Simulation summary

a photovoltaic cell's simulation (drift-diffusion, with HSE06's gap and AMSET on r2SCAN's bands) predicts that tetragonal Zn2SiTe4 in I-42m, no. 121 has a cell efficiency under the laser at 520 nm of 8.9 %, a fill factor under the laser at 520 nm of 66 %, a short-circuit current per watt under the laser at 520 nm of 122 mA/W and an open-circuit voltage under the laser at 520 nm of 1.10 V.

a photovoltaic cell's simulation (drift-diffusion, with HSE06's gap and AMSET on r2SCAN's bands) gives KSi3As3 in Pbam a cell efficiency under the laser at 520 nm of 33.2 %, a fill factor under the laser at 520 nm of 74 %, a short-circuit current per watt under the laser at 520 nm of 313 mA/W and an open-circuit voltage under the laser at 520 nm of 1.43 V.

a photovoltaic cell's simulation (drift-diffusion from r2SCAN and HSE06, with an input set by hand) predicts that AgAlTe2 in I-42d (light: 520, lifetime: 1, gap: HSE06, bands: semilocal, shift: 0.34) (remark: with an input set by hand) has a cell efficiency under the laser at 520 nm of 51.1 %, an open-circuit voltage under the laser at 520 nm of 1.79 V, a short-circuit current per watt under the laser at 520 nm of 357 mA/W and a fill factor under the laser at 520 nm of 80 %.

a photovoltaic cell's simulation (drift-diffusion, with HSE06's gap and AMSET on r2SCAN's bands) predicts that In3AsP2 in Cc has a cell efficiency under the laser at 520 nm of 22.5 %, a fill factor under the laser at 520 nm of 79 %, a short-circuit current per watt under the laser at 520 nm of 410 mA/W and an open-circuit voltage under the laser at 520 nm of 0.70 V.

a photovoltaic cell's simulation (drift-diffusion, with HSE06's gap and AMSET on r2SCAN's bands) gives orthorhombic LiSi2N3 in Cmc2_1, no. 36 a cell efficiency under the laser at 520 nm of 0.00 %.

a photovoltaic cell's simulation (drift-diffusion, with HSE06's gap and AMSET on r2SCAN's bands) predicts that Ca2PbSnTe4 in R-3m (light: 520, lifetime: 1, gap: HSE06, bands: semilocal) has a cell efficiency under the laser at 520 nm of 25.9 %, an open-circuit voltage under the laser at 520 nm of 0.78 V, a short-circuit current per watt under the laser at 520 nm of 417 mA/W and a fill factor under the laser at 520 nm of 80 %.

a photovoltaic cell's simulation (drift-diffusion, with HSE06's gap and AMSET on r2SCAN's bands) gives orthorhombic KCu2NbS4 in Ama2, no. 40 a cell efficiency under the laser at 520 nm of 0.00 %.

a photovoltaic cell's simulation (drift-diffusion, with HSE06's gap and AMSET on r2SCAN's bands) predicts that orthorhombic YAlTe3 in Cmc2_1, no. 36 has a cell efficiency under the laser at 520 nm of 31.6 %, a fill factor under the laser at 520 nm of 82 %, a short-circuit current per watt under the laser at 520 nm of 399 mA/W and an open-circuit voltage under the laser at 520 nm of 0.96 V.

a photovoltaic cell's simulation (drift-diffusion, with HSE06's gap and AMSET on r2SCAN's bands) gives AgPt2Se3 in P-3m1 a cell efficiency under the laser at 520 nm of 2.8 %, a fill factor under the laser at 520 nm of 47 %, a short-circuit current per watt under the laser at 520 nm of 418 mA/W and an open-circuit voltage under the laser at 520 nm of 0.14 V.